DFT results

Compound  Symmetry  Case  Method  Volume [Å3/atom]
BiGaO3  Cm  at 6 GPa  r2SCAN  12.3